First-principles data

crystal	space group	system	functional	remark	result
monoclinic ZrO2	P21/c	Cl on O's site next to Mg on Zr's site, charge -2, spin 1/2, on the O site with 3 Zr at a mean 2.09 Å, about C1 symmetry, nucleus: Zr with 7 O at 2.04 to 2.30 Å, 5.63 Å from the atom with the most spin	PBEsol on HSE06 geometries	hardly checked against measurements for such a metal; the orbital term is left out, and may be large; the isotropic part lacks core polarization	⁹¹Zr anisotropic hyperfine coupling constant b (A∥ = a + 2b) 0.55 MHz
tetragonal rutile SnO2	-	iridium replacing tin, charge +1, spin 1, about D2h symmetry, nucleus: Sn with 6 O at 2.06 to 2.07 Å, 4.77 Å from the atom with the most spin, mean of 4 alike	HSE06	-	integrated spin magnetization in the atom's Voronoi volume 0.000 electrons
bare h-La2O3(0001)	-	Xe atom (bonded to La of the surface) of reacted XeF2 (split into Xe (on La) and 2 × F (on La)), areal coverage of 0.83 per square nanometer	r²SCAN on r²SCAN+rVV10 geometries	other products may be lower	ground-state Bader charge of Xe 0.01 e
low quartz (SiO2)	-	defect pair of nitrogen replacing oxygen and a lithium interstitial, charge +1, spin 1/2, about C1 symmetry, nucleus: Si with 3 O at 1.60 to 1.61 Å and 1 N at 1.73 Å, 1.73 Å from the atom with the most spin	PBEsol on HSE06 geometries	the isotropic part lacks core polarization	²⁹Si isotropic hyperfine coupling constant 31.2 MHz; b(²⁹Si) (A∥ = a + 2b) -0.53 MHz
orthorhombic Hf0.5Zr0.5O2 sandwiched between W(001) electrodes with 6.0 additional O atoms/nm²	-	Zr atom (bonded to 7 O at 2.06 to 2.28 Å; bonded to the added O; 2.7 Å into the orthorhombic Hf0.5Zr0.5O2 from the electrode's outer plane that the polarization points towards) at interstitial O (1.9 Å into the orthorhombic Hf0.5Zr0.5O2 from the electrode's outer plane that the polarization points towards) in a stack	r²SCAN ΔSCF	atoms' shifts narrowly missed their lab check; one small model of the interface; the stack has a lower, rebuilt form; includes a wider rearrangement of the stack; without the defect, a final state screened by an electron from the metal, up to 1 eV under the poorly screened one; a final state screened by an electron from the metal, up to 1 eV under the poorly screened one	Zr 3d binding energy shift with respect to the same atom without the defect -0.06 eV
Si(111) with hydrogen termination	-	reaction SnCl2(g) + H* → SnHCl2* (insertion in a surface bond) at a surface Si atom, calculated in a cell of 1.15 square nanometers	HSE06-D3(BJ)//r²SCAN+rVV10 with a CCSD(T) cluster correction	not checked against measurements	adsorption energy prior to reaction (negative values indicate binding) -0.54 eV; E_rxn of the product vs. separated reactants -0.53 eV
TiN(001)/m-HfO2(010)/TiN(001) stack with 3.7 extra O atoms per nm²	-	O atom (bonded to 2 Hf at 1.97 to 2.12 Å and 1 La at 2.25 Å; bonded to the added La; 4.4 Å into the monoclinic HfO2(010) from the electrode's outer plane) at La on Hf's site (2.8 Å into the monoclinic HfO2(010) from the electrode's outer plane) in a stack	r²SCAN ΔSCF	atoms' shifts narrowly missed their lab check; one small model of the interface	O 1s binding energy shift with respect to the same atom without the defect -0.50 eV
AlN(10-10), with one NH2 on each top Al and one H on each top N	-	band of the N-H stretch of hydrogen-bonded NH bonded to three Al (one mode per cell) at the reacting site after the step N-H* + N-Hf(NH2)3* → (N)2Hf(NH2)2* + NH3 (earlier: HfCl4 binds at N-H and loses Cl as HCl, then NH3 replaces the grafted group's Cl with NH2, releasing HCl (three times)), 0.9 nm² cell	rev-vdW-DF2	the product may have lower forms	mean bond distance of the stretching bonds 1.047 Å
O vacancy near the interface of HfO2/SiO2 on Si(001) (model 2)	-	0.5 Å into the Si from interface 1, the upper (001) face of Si against SiO2, total charge 0, reaction: Si-Si + H2O → Si-OH + H-Si	HISS	one path at one site in one model; not checked against measurements	E_TS − E_IS 1.53 eV; reverse reaction barrier 1.85 eV; reaction energy, ΔE -0.32 eV
reaction 2 HfSi(s) + Si2H6(g) → 2 HfSi2(s) + 3 H2(g)	-	-	RPBE//rev-vdW-DF2	not checked against measurements	reaction energy (electronic) -0.16 eV; reaction free energy ΔG(T = 200 °C, p_i = 1 bar for each gas) -1.17 eV; reaction free energy ΔG(T = 300 °C, p_i = 1 bar for each gas) -1.35 eV; reaction free energy ΔG(T = 400 °C, p_i = 1 bar for each gas) -1.54 eV
antipolar Pbca phase of ZrO2 with Ga substituted on 6.25% of the cation sites and 1.56% of the O sites vacant for charge compensation	-	film constrained in plane to the (001) net of the polar phase, biaxially strained by -3%, own lowest-energy orientation, alloy modeled by one Zr30Ga2O63 SQS	r2SCAN	not checked against measurements	calculated E_gap (counting any defect levels) 4.05 eV
β polymorph of Si3N4 with 6.0 NH2 and 6.0 NH per nm² on its (0001) facet	-	one impact of a neutral 25 eV Ar atom, incident along the normal, on a line that passes 1.55 Å from H 0.1 Å above the top and 0.40 Å from H 0.8 Å below the top, slab at 0 K, depths below the host's highest atom, negative above it	r²SCAN molecular dynamics	one trajectory, not a mean	potential energy change ΔV at 37.1 fs along the trajectory 9.82 eV; potential energy change ΔV at 54.4 fs along the trajectory 12.93 eV; potential energy change ΔV at 91.4 fs along the trajectory 12.92 eV; potential energy change ΔV at 119.8 fs along the trajectory 8.72 eV; potential energy change ΔV at 160.8 fs along the trajectory 7.72 eV; potential energy change ΔV at 186.6 fs along the trajectory 6.41 eV
pristine (110) surface of rutile TiO2	-	ordered monolayer of the thiol C12H23F3S (R-SH → RS* + H*, R = 12,12,12-trifluorododecyl, H* on a surface anion)	r²SCAN+rVV10 on rev-vdW-DF2 geometries	not checked against measurements; sensitive to the slab's thickness; a small difference, which magnifies errors; at one density or more, not every molecule is bonded to the surface; at one density or more, protons moved, so the layer isn't quite the equation's product	differential reaction energy per molecule from 3.49 to 3.92 molecules/nm² (negative = favorable) -0.5 eV
interstitial O near the interface of amorphous Al2O3 on amorphous InGaZnO4	-	4.1 Å into the amorphous InGaZnO4 from interface 2, bonded to 1 Ga + 1 O + 1 Zn at charge 0, bonded to 1 Al + 2 In + 1 Zn at charge -2	HSE06	one site in one model	net spin moment of the cell at charge 0 0.00 μ_B; shortest bond distance from the O atom, to a neighboring O, charge state 0 1.465 Å; atomic charge of O in the intrinsic atomic orbital basis, charge state 0 -0.54 e
CHCCHCH(O)CC(a) → CHCCHCHO(a) + C2(a) on the rhodium (100) surface	-	-	harmonic transition-state theory on RPBE//rev-vdW-DF2	the saddle has no imaginary mode on a rigid slab	200 °C forward rate constant, log10(k/s⁻¹) 5.7; 300 °C forward rate constant, log10(k/s⁻¹) 7.2; 400 °C forward rate constant, log10(k/s⁻¹) 8.2; log10(k_rev/s⁻¹) at 300 °C, per site at unit coverages 6.6
TiSi2(131) surface step SiF2CH3(ad) → SiFCH3(ad) + F(ad) (Strukturbericht C54, Si/Ti-terminated, cell edges a < b < c)	-	-	rev-vdW-DF2	a reactant or product has no intact minimum; further bonds break past the saddle	length of the breaking Si-F bond in the transition state 2.04 Å; imaginary frequency of the transition state (magnitude, rigid slab) 147 1/cm; net Bader charge of the adsorbate at the transition state -0.59 e; E_ZPE(TS) − E_ZPE(IS) -0.01 eV
bare (110)-oriented NiAl surface	-	ordered monolayer of the carboxylic acid C12H24O3 (R-COOH → RCOO* + ½ H2, R = 11-hydroxyundecyl)	rev-vdW-DF2	not checked against measurements; a small difference, which magnifies errors	differential reaction energy per molecule from 3.46 to 4.33 molecules/nm² (negative = favorable) -2.6 eV
Y on Mo's site in amorphous MoN	-	mean over sites	r2SCAN	not checked against measurements; a learned potential made the glass; the glass settled further at some sites	substitutional energy with respect to bulk yttrium and bulk molybdenum -1.17 eV
CH3Cl adsorbed on Al/Ru-terminated RuAl(110)	-	-	r²SCAN+rVV10//rev-vdW-DF2	the same calculation in rev-vdW-DF2 missed its lab check; the slab's lower magnetic state isn't used	energy of adsorption (negative = exothermic) -0.79 eV; formation energy referenced to gas-phase CH4, HCl and H2 0.15 eV
clean tungsten (110) surface	-	ordered monolayer of the thiol C18H38S (R-SH → RS* + ½ H2, R = octadecyl), 3.54 molecules/nm², 1 per cell	optB88-vdW on rev-vdW-DF2 geometries	not checked against measurements	ΔE_rxn per molecule (vs uncoated surface + gas, negative if favourable) -4.36 eV
oxygen-transfer redox reaction Pt(CH3)2(CO)(g) + N2O(g) → PtO(CH3)2(CO)(g) + N2(g)	-	-	transition-state theory with Eckart tunneling on r²SCAN-D4//ωB97X-D3(BJ)	the same calculation in ωB97M-V missed its lab check on rates; a lower saddle may exist; a far lower saddle may exist	log10 k_HPL at 100 °C (k in cm³/molecule/s) -30.3; log10 k_HPL at 200 °C (k in cm³/molecule/s) -26.6; log10 k_HPL at 300 °C (k in cm³/molecule/s) -24.2; log10 k_HPL at 400 °C (k in cm³/molecule/s) -22.4
EtOH adsorbed on GaAs(110), with one OH on each top Ga and one H on each top As	-	adsorbed as the whole molecule, 0.74 per square nanometre	RPBE-D3//r²SCAN+rVV10	not checked against measurements; the surface is metastable, as it has a lower form	adsorption energy, defined as E(adsorbate/surface) − E(surface) − E(free adsorbate) -0.73 eV
amorphous mixed oxide of indium, gallium and zinc in the atomic proportions 5:1:6	-	H atom (neighbours Zn at 1.72 Å (which has 3 O), Zn at 1.79 Å (3 O); nearest O at 2.59 and 2.70 Å) at an O vacancy holding one H (charge 0; as H on metal; the missing O was bonded to 1 In, 1 Ga and 2 Zn; nearest metals Ga at 1.6 Å, In at 2.0 Å, Zn at 2.6 Å, Zn at 2.7 Å and Zn at 2.7 Å)	HSE06 on r²SCAN geometries	not checked against measurements; a learned potential made the glass; it may ionize in a larger cell; this form is never the stable one in HSE06	isotropic ¹H HFCC 99 MHz; smallest-magnitude eigenvalue of the ¹H hyperfine matrix 94.0 MHz; principal hyperfine parameter A_ii of ¹H (second largest in magnitude) 96.0 MHz; largest-magnitude principal value of the ¹H hyperfine tensor 107 MHz
hydrogen loss from adsorbed CH2CCH2 (CH2CCH2* → CH2CCH* + H*) on the Mo/Si-terminated (110) slab of tetragonal MoSi2	-	-	rev-vdW-DF2	-	length of the breaking C-H bond in the transition state 1.77 Å; imaginary frequency of the transition state (magnitude, rigid slab) 793 1/cm; net Bader charge of the adsorbate at the transition state -1.80 e; E_ZPE(TS) − E_ZPE(IS) -0.14 eV